{"compound": "hexagonal Ba2NbMoO6", "space_group": "P63/mmc, No. 194", "method": "hybrid DFT (HSE06)", "volume [Å³ per atom]": 13.9}